Calculations on CuPd4Sr2As3 in P-4m2, tetragonal with r2SCAN yield a wavelength of the reflectance dip of 690 nm and a reflectance at the dip minimum of 46 %.